Simulation summary

YOI in R-3m, No. 166; vdW-DF; calculated band gap: 2.18 eV
AlAgPtRh in F-43m, No. 216, 5 GPa; DFT-HSE06; calculated band gap: 0.00 eV
Sn3Cu8 in C2/m, No. 12; DFT-HSE06; calculated band gap: 0.00 eV
Zn4Cd2MgTe7 in R3m, No. 160, 2 GPa; DFT-HSE06; calculated band gap: 1.92 eV